Ga4Pt2PdSr [R-3m, #166] was studied in r2SCAN, where its states at Fermi level with spin-orbit coupling equals 0.29 per eV per atom.